{"compound": "Nb3CuFe2", "space_group": "No. 123", "method": "SevenNet-l3i5 (machine-learned potential)", "remark": "doubtful: it relaxed to a cell whose proportions differ from the given one's by over 8%", "C11 [GPa]": 221.1, "C12 [GPa]": 189.6, "C13 [GPa]": 171.6, "C33 [GPa]": 207.7, "C44 [GPa]": -9.16}
{"compound": "TiAuNiGa", "space_group": "No. 216", "method": "PBEsol", "remark": "doubtful: the cell is unstable against strain in DFT", "C11 [GPa]": 157.1, "C12 [GPa]": 172.9, "C44 [GPa]": 55.27}
{"compound": "InCoS2", "space_group": "No. 166", "system": "fixed AuCoS2 cell", "method": "MACE-MPA-0 (machine-learned potential)", "C11 [GPa]": 129.2, "C12 [GPa]": 74.09, "C13 [GPa]": 95.77, "C33 [GPa]": 252.2}
{"compound": "RuNiSi", "space_group": "P4/nmm", "system": "on the lattice of PtNiSi", "method": "PET-OMat-S (machine-learned potential)", "C11 [GPa]": 171.4, "C12 [GPa]": 220.2, "C13 [GPa]": 153.8, "C33 [GPa]": 296.8, "C44 [GPa]": 65.78}
{"compound": "Pd2AsTe3", "space_group": "No. 164", "method": "MACE-MPA-0 (machine-learned potential)", "C11 [GPa]": 60.52, "C12 [GPa]": 41.85, "C13 [GPa]": 18.17, "C33 [GPa]": 32.29, "C44 [GPa]": 2.20}
{"compound": "TaAg2Al2Ge", "space_group": "No. 139", "method": "PET-OMat-S (machine-learned potential)", "remark": "doubtful: the cell is unstable against strain in DFT", "C11 [GPa]": 126.3, "C12 [GPa]": 121.0, "C13 [GPa]": 63.30, "C33 [GPa]": 144.6, "C44 [GPa]": -103.2}
{"compound": "La", "space_group": "I4/mmm", "method": "WC", "remark": "doubtful: the cell is unstable against strain in DFT", "C11 [GPa]": 31.42, "C12 [GPa]": 54.23, "C13 [GPa]": 18.13, "C33 [GPa]": 50.58, "C44 [GPa]": 17.72}
{"compound": "PbZnTe2", "space_group": "I-42d", "method": "PET-OMAD-S (machine-learned potential)", "C11 [GPa]": 55.67, "C12 [GPa]": 40.06, "C13 [GPa]": 26.16, "C33 [GPa]": 27.23, "C44 [GPa]": 7.08}
{"compound": "PdAl2", "space_group": "No. 225", "method": "EAM (force field)", "C11 [GPa]": 65.15, "C12 [GPa]": 82.07, "C44 [GPa]": -43.91}
{"compound": "Cs4CrSe4", "space_group": "No. 121", "method": "MACE-MPA-0+D3(BJ) (machine-learned potential)", "C11 [GPa]": 22.21, "C12 [GPa]": 8.70, "C13 [GPa]": 6.11, "C33 [GPa]": 33.23, "C44 [GPa]": -0.03}
{"compound": "Pb3S2Te", "space_group": "No. 186", "method": "r2SCAN", "remark": "doubtful: the cell is unstable against strain in DFT", "C11 [GPa]": 34.49, "C12 [GPa]": 39.41, "C13 [GPa]": 28.28, "C33 [GPa]": 37.96, "C44 [GPa]": 4.15}
{"compound": "Ta5V2", "space_group": "No. 139", "method": "PET-OMAD-S (machine-learned potential)", "C11 [GPa]": 229.8, "C12 [GPa]": 150.9, "C13 [GPa]": 142.1, "C33 [GPa]": 238.3, "C44 [GPa]": -6.41}
{"compound": "Ru2RhNi2Pt5", "space_group": "R-3m", "method": "SevenNet-l3i5 (machine-learned potential)", "C11 [GPa]": 347.6, "C12 [GPa]": 226.1, "C13 [GPa]": 144.4, "C33 [GPa]": 411.4, "C44 [GPa]": 23.08}
{"compound": "VSnO2", "space_group": "No. 166", "method": "PBEsol", "remark": "doubtful: the cell is unstable against strain in DFT", "C11 [GPa]": 139.0, "C12 [GPa]": 161.8, "C13 [GPa]": 81.28, "C33 [GPa]": 254.5, "C44 [GPa]": 23.31}
{"compound": "TiSi", "space_group": "P4/mmm", "method": "SG4", "remark": "doubtful: the cell is unstable against strain in DFT", "C11 [GPa]": 270.6, "C12 [GPa]": 50.08, "C13 [GPa]": 108.9, "C33 [GPa]": 274.1, "C44 [GPa]": 93.46}
{"compound": "Ag2CdSTe", "space_group": "P3m1", "method": "BEEF-vdW", "C11 [GPa]": 54.38, "C12 [GPa]": 49.97, "C13 [GPa]": 32.68, "C33 [GPa]": 57.90, "C44 [GPa]": 3.02}
{"compound": "La2CF2", "space_group": "No. 166", "method": "SevenNet-l3i5+D3(BJ) (machine-learned potential)", "C11 [GPa]": 150.5, "C12 [GPa]": 58.83, "C13 [GPa]": 19.89, "C33 [GPa]": 66.29, "C44 [GPa]": -2.07}
{"compound": "Na2MnSnS4", "space_group": "No. 82", "method": "PET-OMat-S+D3(BJ) (machine-learned potential)", "remark": "doubtful: it relaxed to a cell whose proportions differ from the given one's by over 8%", "C11 [GPa]": 67.65, "C12 [GPa]": 32.33, "C13 [GPa]": 28.30, "C33 [GPa]": 20.11, "C44 [GPa]": 14.06, "maximum zone-centre vibrational frequency of the computational cell [cm-1]": 345.5}
{"compound": "Cu2RhBr6", "space_group": "No. 148", "method": "rVV10", "remark": "doubtful: the cell is unstable against strain in DFT", "C11 [GPa]": 37.60, "C12 [GPa]": 57.85, "C13 [GPa]": 16.35, "C33 [GPa]": 30.38, "C44 [GPa]": 2.23}
{"compound": "InBN2", "space_group": "R3m", "method": "PET-OMAD-S (machine-learned potential)", "remark": "doubtful: the cell is unstable against strain in DFT", "C11 [GPa]": 59.80, "C12 [GPa]": 291.5, "C13 [GPa]": 109.8, "C33 [GPa]": 527.0, "C44 [GPa]": 66.88}
{"compound": "TaPd2Cu", "space_group": "No. 139", "method": "EAM (force field)", "remark": "doubtful: it relaxed to a cell whose proportions differ from the given one's by over 8%", "C11 [GPa]": 237.1, "C12 [GPa]": 244.5, "C13 [GPa]": 161.3, "C33 [GPa]": 233.3, "C44 [GPa]": 58.82}
{"compound": "FePtSi", "space_group": "No. 194", "method": "PET-OMat-S (machine-learned potential)", "remark": "doubtful: the cell is unstable against strain in DFT", "C11 [GPa]": 179.5, "C12 [GPa]": 262.0, "C13 [GPa]": 96.34, "C33 [GPa]": 204.8, "C44 [GPa]": 24.15}
{"compound": "CaCo2Pb2", "space_group": "No. 139", "method": "PET-OMat-S (machine-learned potential)", "C11 [GPa]": 80.67, "C12 [GPa]": 40.49, "C13 [GPa]": 54.55, "C33 [GPa]": 94.24, "C44 [GPa]": -1.46}
{"compound": "MoCo7", "space_group": "No. 187", "method": "EAM (force field)", "C11 [GPa]": 168.4, "C12 [GPa]": 219.7, "C13 [GPa]": 106.8, "C33 [GPa]": 324.8, "C44 [GPa]": 49.76}